Computed values

[r²SCAN] lithium hexafluorotantalate in Fm-3m, No. 225 (remark: without LO-TO splitting): highest Γ-point phonon frequency = 714 cm^-1
[HSE06] TaCoSn in F-43m, No. 216, on the lattice of VCoSn: lowest ω_opt(Γ) (< 0 if imaginary) = 217.2 cm^-1